magnesium zinc oxide (MgZnO₂) in R3̄m, no. 166 | PBE | volume per atom: 9.9 Å³/atom
Al₂In₂Se₃Te₃, point defect Te_In× (5-fold site) in a sheet, calculated in a cell of 20 atoms | PBE | vertical height h between the lowest and highest atoms: 6.937 Å | average nearest-neighbor outward relaxation at the defect site: 0.060 Å | maximum atomic displacement in the host lattice: 0.219 Å
CdI2-type HfS₂, 2D sheet, 2-layer | PBEsol | harmonic mean of the directional hole effective masses: 0.239 m_0
intermetallic Fe₂Co₃Ni₃ in Pmmm, no. 47 | PBEsol (remark: doubtful: it includes the strain energy of another functional's geometry) | formation enthalpy: -0.02 eV atom⁻¹
CO₂ in P3₁21, no. 152 | PBE0@PBE | calculated largest E_g near the Fermi energy: 9.334 eV | calculated E_LUMO − E_HOMO: 9.334 eV
platinum nickel silicide (Pt₃NiSi₄) in P2₁/m, no. 11 | SevenNet-0 (machine-learned potential) | volume per atom: 14.6 Å³/atom
tin silicide (SnSi₃) in Fmm2, no. 42, (010) surface plane, 9.6 Å slab, dangling bonds saturated with H | PET-MAD-S 1.6 (machine-learned potential) | E_surf with the bulk solid and H₂ molecules as reference states: 0.383 J/m^2
intermetallic GaAl in Aem2, no. 39 | r²SCAN+D3(BJ) | density of states within about 0.2 eV of the Fermi energy: 0.146 states/eV per atom
AlBNP(112̄0) surface in P3m1, no. 156, 6.3 Å thick layer | PBE | surface energy σ: 1.23 J/m^2
Ge2STe in Cm, (010) surface, 4.0 Å film | HSE06 | ionization potential: 5.47 eV
alpha-Ga₂O₃(0001) surface, 4.5 Å thick layer | PBEsol | ionization potential: 6.21 eV
rhenium tungsten sulfide (ReWS₄) in Pm, no. 6 | LDA (remark: doubtful: it includes the strain energy of another functional's geometry) | formation enthalpy: -0.74 eV atom⁻¹